amorphous In-Ga-Zn-O (In:Ga:Zn = 1:4:1), O atom (bonded to 2 Ga and 1 Zn; to 3 Ga without the defect; 2.52 Å from the defect) at interstitial H (charge -1; as a hydroxyl; nearest metals Ga at 2.4 Å, Ga at 2.4 Å, Ga at 2.5 Å, In at 2.6 Å and Ga at 2.8 Å) by r2SCAN (remark: such values missed their lab check; a learned potential made the glass; metals trap two of the electrons, and in HSE06 such forms are almost never as stable as charge +1; includes a lasting rearrangement of the glass) → ¹⁷O quadrupole coupling constant (C_Q) 4.16 MHz, EFG tensor asymmetry 0.89
amorphous In-Zn oxide (In:Zn = 2:1), O atom (bonded to 3 In and 1 Zn at 1.97 to 2.23 Å), defect-free, quenched sample 3 by r²SCAN with semicore states (remark: such values missed their lab check; a learned potential made the glass; the sign means little, as η is near 1) → ¹⁷O quadrupole coupling constant (C_Q) 2.23 MHz
amorphous InGaZnO4 (cooled at 270 K/ps), O atom (bonded to 1 In, 1 Ga and 2 Zn; 3.18 Å from the defect) at an O vacancy with one H 4.6 Å away (charge +1; as H on metal; the missing O was bonded to 1 In and 3 Zn; the metals nearest to the vacant site are Zn at 1.9 Å, Zn at 2.3 Å, In at 2.6 Å, Zn at 2.9 Å and Ga at 3.2 Å) by r2SCAN (remark: such values missed their lab check; a learned potential made the glass; includes a lasting rearrangement of the glass) → ¹⁷O quadrupole coupling constant (C_Q) 2.64 MHz, EFG tensor asymmetry 0.75
amorphous InGaO_x (In/Ga = 1/2), O atom (neighbours Ga at 1.87 Å (which has 4 O), Ga at 1.89 Å (4 O), Ga at 1.93 Å (4 O); 1.67 Å from the defect) at an O vacancy (charge +2; the missing O was bonded to 1 In and 2 Ga; nearest metals Ga at 2.0 Å, Ga at 2.1 Å, In at 2.2 Å, Ga at 3.3 Å and Ga at 3.5 Å) by HSE06 on r²SCAN geometries (remark: such values missed their lab check; a learned potential made the glass) → ¹⁷O quadrupole coupling constant (C_Q) 6.16 MHz, EFG tensor asymmetry 0.36
amorphous InGaO_x (In/Ga = 1/1), O atom (bonded to 2 In and 1 Ga; 3.53 Å from the defect) at interstitial H (charge -1; as a hydroxyl; nearest metals In at 2.5 Å, In at 2.5 Å, In at 2.6 Å, In at 2.8 Å and Ga at 3.0 Å) by HSE06 on r²SCAN geometries (remark: such values missed their lab check; a learned potential made the glass; metals trap two of the electrons, and in HSE06 such forms are almost never as stable as charge +1; includes a lasting rearrangement of the glass) → ¹⁷O quadrupole coupling constant (C_Q) 6.04 MHz
amorphous InGaO_x (In/Ga = 2/1), O atom (bonded to 1 In and 2 Ga at 1.85 to 2.14 Å), defect-free, quenched sample 3 by r²SCAN with semicore states (remark: such values missed their lab check; a learned potential made the glass) → ¹⁷O quadrupole coupling constant (C_Q) -2.86 MHz
amorphous GaZnO_x (Ga/Zn = 1/5), O atom (bonded to 1 Ga and 2 Zn; 2.72 Å from the defect) at an O vacancy (charge 0; the missing O was bonded to 1 Ga and 3 Zn; nearest metals Zn at 1.4 Å, Zn at 1.8 Å, Zn at 1.9 Å, Ga at 3.0 Å and Zn at 3.4 Å) by LAK on r²SCAN geometries (remark: such values missed their lab check; a learned potential made the glass; includes a lasting rearrangement of the glass) → ¹⁷O quadrupole coupling constant (C_Q) 2.98 MHz
amorphous GaZnO_x (Ga/Zn = 1/2), O atom (bonded to 2 Ga and 2 Zn; 3.75 Å from the defect) at an O vacancy (charge +2; the missing O was bonded to 4 Zn; nearest metals Zn at 2.4 Å, Zn at 2.5 Å, Zn at 2.7 Å, Zn at 2.8 Å and Zn at 3.2 Å) by r2SCAN (remark: such values missed their lab check; a learned potential made the glass) → ¹⁷O quadrupole coupling constant (C_Q) 3.61 MHz, EFG tensor asymmetry 0.73
amorphous In-Ga-Zn-O (In:Ga:Zn = 3:2:1), O atom (bonded to 4 In; to 3 In without the defect; 3.80 Å from the defect) at interstitial H (charge +1; as a hydroxyl; nearest metals In at 2.6 Å, In at 2.7 Å, In at 2.7 Å, Ga at 2.8 Å and In at 3.0 Å) by HSE06 on r²SCAN geometries (remark: such values missed their lab check; a learned potential made the glass) → ¹⁷O quadrupole coupling constant (C_Q) 5.52 MHz
amorphous In-Ga-Zn-O (In:Ga:Zn = 2:3:1), O atom (bonded to 1 In and 2 Ga at 1.83 to 2.00 Å), defect-free, quenched sample 4 by LAK on r²SCAN geometries (remark: such values missed their lab check; a learned potential made the glass) → ¹⁷O quadrupole coupling constant (C_Q) 5.62 MHz
amorphous InGaO_x (In/Ga = 1/5), O atom (bonded to 1 In and 2 Ga; 3.22 Å from the defect) at an O vacancy holding one H (charge +1; as H on metal; the missing O was bonded to 1 In and 2 Ga; nearest metals Ga at 1.6 Å, Ga at 2.0 Å, In at 2.5 Å, Ga at 3.3 Å and Ga at 3.6 Å) by HSE06 on r²SCAN geometries (remark: such values missed their lab check; a learned potential made the glass) → ¹⁷O quadrupole coupling constant (C_Q) 5.23 MHz
amorphous GaZnO_x (Ga/Zn = 2/1), O atom (bonded to 2 Ga and 1 Zn; 3.51 Å from the defect) at interstitial H (charge +1; as a hydroxyl; nearest metals Ga at 2.4 Å, Zn at 2.5 Å, Zn at 2.6 Å, Ga at 2.8 Å and Ga at 3.1 Å) by HSE06 on r²SCAN geometries (remark: such values missed their lab check; a learned potential made the glass) → ¹⁷O quadrupole coupling constant (C_Q) 5.22 MHz